| formula | symmetry | method | calculated energy gap [eV] |
|---|---|---|---|
| ScIrSn | P-62m, #189 | r2SCAN+D3(BJ) | 0.0 |